{"formula": "MnFe2Pt9", "sg": "#123", "case": "with the lattice vectors of MnFe2Ni9", "xc": "DFT (PBEsol)", "electronic density of states near the Fermi level (within about 0.4 eV) [states/eV per atom]": 0.978, "spin polarization near the Fermi level [%]": -11.18, "maximum spin magnetic moment on a single atom [μB]": 3.016}
{"formula": "TaNiAl2", "sg": "#119", "case": "under uniaxial strain of +2% in the [110] direction", "xc": "DFT-LDA", "remark": "doubtful", "strain averaged over the two transverse directions [%]": -0.547}
{"formula": "CoNiGeSi", "sg": "Pmm2", "case": "+2.4% biaxial strain in the (010) plane, other dimensions held", "xc": "PET-OMat-S (machine-learned potential)", "remark": "doubtful: it relaxed to a cell whose proportions differ from the given one's by over 8%", "strain energy per atom [meV per atom]": 14.94, "mean in-plane stress (negative in compression) [GPa]": 7.745}
{"formula": "Pd3Ni4", "sg": "#160", "case": "moments aligned ferromagnetically", "xc": "revPBE", "magnetic moment per atom [μ_B/atom]": 0.50}